DFT (PBEsol) predicts that Sn2SSe in R-3m (R-3m order with 25% unlike pairs) has an E_rel (reference: R-3m ordering, 12% unlike pairs) of -0.016 meV per atom.